Simulation summary

When CaSnC$_4$N$_4$S$_4$ in C2 is calculated with DFT-HSE06, the average of the 8 shortest interatomic distances from the Sn site is 2.995 Å.